SevenNet-0 (machine-learned potential) gives MgCdO2 (I-42d) (remark: without LO-TO splitting) a highest-frequency Γ mode without LO–TO splitting of 507 cm⁻¹.